Calculated properties

AuCuSn8 (C222), (100)-oriented surface, 12.9 Å thick; WC (remark: doubtful: it includes the strain energy of another functional's geometry); surface energy γ: 0.79 J m-2
beta-Ge3N4 (P6_3/m); DFT (PBE); volume: 12.7 Å3/atom
InO6Sc3 (Pc); DFT (r2SCAN); avg. distance from In to its 6 NNs: 2.205 Å; avg. distance from Sc to its 6 NNs: 2.140 Å
ScNbB2 (Pmn21), (100) surface, 6.3 Å film; PET-MAD-S 1.6 (machine-learned potential); surface energy γ: 2.92 J m-2
WMoS4, sheet; hybrid DFT (HSE06); IP: 6.26 eV
Pt4SSe7 (Pm), sheet, 2 layers; r2SCAN+D3(BJ) (remark: doubtful); E_vac − E_CBM: 4.77 eV
TaTe4 (P4/mcc), (110)-oriented surface, 18.4 Å thick; DFT (PBEsol); work function φ: 4.09 eV
GeC (P-6m2), neutral C-on-Ge antisite, 36-atom cell; hybrid DFT (HSE06); calculated largest spacing between adjacent energy levels near the Fermi level: 1.082 eV; calculated highest occupied to lowest unoccupied eigenvalue gap: 1.082 eV
BiSbSnTe4 (R3m), isolated sheet, 2-layer-thick film; r2SCAN+rVV10 (remark: doubtful); E_vac − E_CBM: 4.26 eV
MnBi2P2I2 (R-3m); rev-vdW-DF2; volume: 27.7 Å3/atom
BN (Fmm2), sheet, 3 layers; HSE06@PBE; calculated energy band gap: 5.12 eV; vs experimental value: BN (hexagonal, P63/mmc): band gap 5.9 eV (monolayer, 298 K, approximate value)
dhcp Al (P63/mmc), (10-10) surface, 7.4 Å film; PBE+D3(BJ); surface energy γ: 1.22 J m-2; vs experimental value: Al (fcc, Fm-3m): mean surface energy 1.085 J/m² (polycrystal)
AlRu3Zr2 (P-3m1); DFT (PBE); formation energy per atom: -0.72 eV atom⁻¹
B20 GeRu, (001)-oriented surface, 7.3 Å thick; DFT (PBE); surface energy γ: 1.63 J m-2
GeSi2N4 (Pm), neutral Si-on-Ge antisite (site 2 of 2), 28-atom cell; WC; calculated largest spacing between adjacent energy levels near the Fermi level: 3.430 eV; calculated highest occupied to lowest unoccupied eigenvalue gap: 3.430 eV
monoclinic O2Zr; DFT (PBEsol) (remark: doubtful: it includes the strain energy of another functional's geometry); formation energy per atom: -3.57 eV atom⁻¹; vs experimental value: formation enthalpy -261.5 kcal/mol (monoclinic, 298 K)
BiSbSe3 (Cc), (010)-oriented surface, 11.2 Å thick; rSCAN (remark: doubtful: it includes the strain energy of another functional's geometry); surface energy γ: 0.08 J m-2
CGe3 (R3m), (11-20)-oriented surface, 5.5 Å thick; DFT (PBE); work function φ: 4.61 eV
ordered PtS0.4Se1.6 (P-3m1), Bi-on-Se substitution (site 2 of 4), site fraction 1/32; SevenNet-0 (machine-learned potential) (remark: doubtful: it includes the strain energy of another functional's geometry); energy of substitution: 0.01 eV
NbS6W2, Bi-on-S substitution (next to 1 Nb and 2 W) in a sheet, site fraction 1/30; optB88-vdW (remark: doubtful: it includes the strain energy of another functional's geometry); energy of substitution: 2.76 eV
chloromagnesite (Cl2Mg), isolated sheet, 1-layer-thick film; HSE06@PBE; calculated smallest direct gap: 7.452 eV; vs experimental value: bulk Cl2Mg (R-3m): band gap 9.2 eV
Fe6Ge6Ti (P6/mmm), Si-on-Ge substitution (site 1 of 3), with 5.56% silicon; DFT (PBE); cell parameter a: 4.994 Å; c: 8.052 Å; average distance from the impurity site to the 8 nearest atoms: 2.576 Å; change in cell volume per atom: -1.357 %
AgMg (R-3m), neutral C interstitial, 32-atom simulation cell; DFT (PBE); density of states within about 0.4 eV of the Fermi energy: 0.302 states/eV per atom
ordered CdS0.25Se0.75 (P3m1), Te-on-Se substitution (site 2 of 3), site fraction 1/12; DFT (r2SCAN); cell parameter a: 4.317 Å; c: 14.08 Å; average distance from the impurity site to the 4 nearest atoms: 2.782 Å; change in cell volume per atom: 1.294 %
ordered AlAs0.5Sb0.5 (R3m), (11-20)-oriented surface, 10.6 Å thick; hybrid DFT (HSE06); E_vac − E_CBM: 4.26 eV
GeNiPtSi (Pmn2_1), (100)-oriented surface, 5.3 Å thick; DFT (PBEsol); surface energy γ: 1.70 J m-2
FeMnNi (P3m1); MEAM (force field); elastic stiffness constant C44: 43.65 GPa; Poisson's ratio (Hill): 0.349; longitudinal wave speed cL in a polycrystal: 5.458 km/s; transverse sound velocity vt of the polycrystalline aggregate: 2.630 km/s; Debye temperature derived from elastic moduli: 387.3 K
HfO8Si2Ti (I-4m2); PBE+U; volume: 10.6 Å3/atom
CoScTe (F-43m); SevenNet-0 (machine-learned potential); volume: 18.6 Å3/atom
GeMnTe4Tl2 (I-42m), Al-on-Ge substitution, site fraction 1/4; DFT (PBEsol); cell parameter a: 8.238 Å; c: 6.794 Å; average distance from the impurity site to the 4 nearest atoms: 2.641 Å; change in cell volume per atom: -1.264 %
ScGaAl6N8 (F-43m); AM05; effective mass of electrons: 0.51 m_e
cubic Ag2O (Pn-3m); MACE-MPA-0 (machine-learned potential); longitudinal wave speed cL in a polycrystal: 3.098 km/s; transverse sound velocity vt of the polycrystalline aggregate: 0.717 km/s; Debye temperature derived from elastic moduli: 91.68 K; vs experimental value: Debye temperature 90 K